Computed values

According to r²SCAN, BaCoN (Pnma) has an atomic volume of 20.7 Å^3/atom.

At the HSE level, RbAl(SO4)2 (P-3) shows a calculated minimum direct band gap of 8.10 eV.